{"compound": "MnPt₅", "space_group": "Cmmm, no. 65", "method": "r2SCAN", "maximum distance from Mn to its first-shell neighbors [Å]": 2.785}